Simulation summary

Al_As (site 2 of 2) in rhombohedral Y8GeAs4S3 in R-3m, No. 166 (1 of 8 replaced) was studied in hybrid DFT (HSE06), where its substitution energy equals 3.93 eV.

Within DFT-PBEsol, a vanadium dopant on a Te site in hexagonal tellurium trioxide in P6_322, No. 182 (1 of 12 replaced) is found to have a substitution energy of -3.11 eV.

Within r²SCAN+D3(BJ)-ATM, Te_Se (next to 1 Y) in monoclinic Ba2YInSe5 in P2_1, No. 4 (1 of 20 replaced) (remark: doubtful: it includes the strain energy of another functional's geometry) is found to have a substitution energy of 0.89 eV.

Sn_Al in trigonal Al2C in P-3m1, No. 164 (1 of 18 replaced) was studied in PET-OMat-S (machine-learned potential), where its substitution energy equals 1.71 eV.

Within r²SCAN+SOC, Pb substituting for In (site 2 of 2) in In3GaAs2Sb2 in Pmm2 (1 in 12) (remark: doubtful: it includes the strain energy of another functional's geometry) is found to have a substitution energy of 1.26 eV.

Within AM05, Cl substituting for Se (site 2 of 9) in a sheet of HfSn4SSe9 (1 in 18) (remark: doubtful: it includes the strain energy of another functional's geometry) is found to have a substitution energy of -1.22 eV.

Cl_Te in kotulskite (palladium monotelluride) (1 of 16 replaced) was studied in hybrid DFT (HSE06), where its substitution energy equals 0.32 eV.

Y_Ba in tetragonal BaMn2Ge2 in I4/mmm, No. 139 (1 of 5 replaced) was studied in DFT-PBEsol, where its substitution energy equals -0.10 eV.

Rh_Co in cubic Ir7Co in Fm-3m, No. 225 (1 of 4 replaced) was studied in DFT (LDA) (remark: doubtful: it includes the strain energy of another functional's geometry), where its substitution energy equals -0.35 eV.

Within DFT (r2SCAN), S_As in trigonal BaMgAsH in P3m1, No. 156 (1 of 9 replaced) is found to have a substitution energy of 0.02 eV.

W_Zr (site 3 of 3) in monoclinic HfZr5P6 in C2/m, No. 12 (1 of 15 replaced) was studied in vdW-DF2 (remark: doubtful: it includes the strain energy of another functional's geometry), where its substitution energy equals 3.55 eV.

Se_Te (site 2 of 8) in rhombohedral ordered Mg0.125Cd0.875Te in R3m, No. 160 (1 of 24 replaced) was studied in hybrid DFT (HSE06), where its substitution energy equals -0.25 eV.

Within HSE06+D3(BJ), As substituting for Se (site 2 of 2) in W2SSe2Te in P3m1 (1 in 8) (remark: doubtful: it includes the strain energy of another functional's geometry) is found to have a substitution energy of 1.50 eV.

Hf_Pb in B1 lead selenide (1 of 16 replaced) was studied in optB88-vdW (remark: doubtful: it includes the strain energy of another functional's geometry), where its substitution energy equals -0.10 eV.

C_Be in zinc-blende beryllium sulfide in F-43m, No. 216 (1 of 27 replaced) was studied in r²SCAN+rVV10 (remark: doubtful: it includes the strain energy of another functional's geometry), where its substitution energy equals 7.46 eV.

Within DFT (r2SCAN), Si_Ge (site 4 of 4) in monoclinic Sn5Ge7 in P2, No. 3 (1 of 14 replaced) is found to have a substitution energy of 0.17 eV.